* Ba6CaMg, (100) film, about 10 Å thick ({110} on the underlying tetragonal axes), with Eu for the outermost Ca: r²SCAN (remark: doubtful: the cell isn't fully relaxed) work function φ 2.4 eV
* LaNiAs2 (space group P4/nmm), (100) surface, 9.9 Å film: HSE12 work function φ 3.9 eV